crystal  space group  functional  result
Na3LiZn2S4  Imm2  MACE-MPA-0 (machine-learned potential)  lowest optical phonon frequency at Γ (imaginary shown as negative) 29.53 1/cm
half-Heusler niobium iron antimonide  -  PBEsol  cell volume per atom 17 Å^3/atom